Simulation summary

Formula, Symmetry, System, Functional, Remark, Substitution energy E_sub [eV]
BaPd2Cu3, P6/mmm, "Au substituting for Pd, 1 in 12", DFT (r2SCAN), -, -0.08
Al8P7As, Amm2, "aluminum-site mercury (site 6 of 6), on 1 of 16 sublattice sites", PET-OMat-S+D3(BJ) (machine-learned potential), -, 2.12
B11 TiAu, P4/nmm, "gold-site tungsten, on 1 of 16 sublattice sites", r²SCAN-L, doubtful: it includes the strain energy of another functional's geometry, 2.35
Hf2Ir2Co2InGa, P-4m2, "Tl substituting for In, 1 in 4", GAM, doubtful: it includes the strain energy of another functional's geometry, 1.51
MgLaCuZn, F-43m, "magnesium-site gold, on 1 of 8 sublattice sites", hybrid DFT (HSE06), -, -0.13
CaYRh4Ge4, P4/mmm, "yttrium-site zirconium, on 1 of 4 sublattice sites", PET-OMAD-S (machine-learned potential), -, 1.19
Ag2Cu3, P4/nmm, "silver-site cadmium (13-fold site), on 1 of 16 sublattice sites", SevenNet-l3i5 (machine-learned potential), -, -0.19
wurtzstannite copper zinc germanium sulfide, -, "copper-site platinum, on 1 of 8 sublattice sites", DFT-PBEsol, -, 1.58
Fe11Si, C2/m, "iron-site cobalt (site 1 of 5), on 1 of 33 sublattice sites", optPBE-vdW, doubtful: it includes the strain energy of another functional's geometry, -0.03
HgAt2, P4_2/nmc, "mercury-site lithium, on 1 of 8 sublattice sites", HSE06+D3(BJ), doubtful: it includes the strain energy of another functional's geometry, -0.64
D03 triiron silicide, -, "silicon-site nickel, on 1 of 8 sublattice sites", hybrid DFT (HSE06), doubtful: it includes the strain energy of another functional's geometry, -0.24
Fe3B4, Immm, "boron-site sulfur (9-fold site), on 1 of 20 sublattice sites", DFT-PBEsol, -, 2.55
Ta2Nb2CrC5, R-3m, "tantalum-site hafnium, on 1 of 8 sublattice sites", DFT (r2SCAN), -, -0.79
BaYB12, Fm-3m, "barium-site lanthanum, on 1 of 4 sublattice sites", OFR2, -, -0.67
Sc3ZrPd12, P4/mmm, "scandium-site tantalum (site 2 of 2), on 1 of 6 sublattice sites", PET-OMAD-S (machine-learned potential), -, 1.09
Ba2SrTaO6, P21/c, "F substituting for O (site 2 of 3), 1 in 24", SevenNet-0 (machine-learned potential), -, -3.47